Cu3 Si1 Te1 in P2₁3 | r²SCAN+rVV10 | magnetic moment 0.0 μB/atom